Simulation summary

ScInAl2O6 [R3], -2% biaxial strain in the (0001) plane by GGA-PBE → calculated direct band gap 3.829 eV
6H-carborundum [P63mc] by PET-OMAD-S (machine-learned potential) → ΔEf -0.3 eV/atom [experiment: formation enthalpy = -65.2 kJ/mol (6H, 298 K)]
WMoTe4, sheet by revTPSS → calculated energy band gap 1.2 eV
C2 Si1 Ti1 [R3m], ε_[11-20] = -0.8%, uniaxial by GLLB-SC (remark: doubtful: the k-points may have missed a band edge, or a crossing of bands) → electron effective mass 1.16 mₑ